Computed values

| Compound | Symmetry | Method | Conduction-band effective mass [m0] |
|---|---|---|---|
| PdTeO3 | P21/m | r²SCAN+rVV10 | 0.64 |
| Cu2CdGeTeSSe2 | Cm | HSE06 hybrid DFT | 0.11 |